When palladium silicide (PdSi₃) in R3̄m is calculated with r²SCAN, the V/N is 17.9 Å3/atom.
When indium tungsten oxide (In₂WO₃) in P1̄ is calculated with HSE06, the net magnetization is 0.00 μ_B/atom.
We ran r²SCAN+rVV10 on In2V2Te5 in P63/mmc and found that its V/N is 27.2 Å3/atom.
When manganese ruthenium selenide (MnRu₂Se₅) in Pca2₁ is calculated with r²SCAN+rVV10, the enthalpy of formation is -0.56 eV/atom.
We ran r²SCAN on tungsten silicide (W₅Si₂) in Cmmm and found that its density is 15.63 g cm⁻³, its energy relative to competing phases is 222 meV/atom, its cohesive energy per atom is 6.94 eV/atom and its density of states at the Fermi level is 0.50 per eV per atom.
When barium vanadium selenide (BaVSe₄) in P1 is calculated with r²SCAN, the V/N is 26.2 Å3/atom.
When AlSbO₃S in P1̄ is calculated with r²SCAN+rVV10, the enthalpy of formation is -2.00 eV/atom.
When Cs₂Fe₂HfO₃(PO₄)₂ in R32 is calculated with r²SCAN+U, the V/N is 16.5 Å3/atom.